DFT results

We ran r2SCAN on MgRuIr<sub>6</sub> in P4/mmm, tetragonal and found that its real permittivity ε′ at 633 nm is -21 and its ε<sub>2</sub> at 633 nm is 47.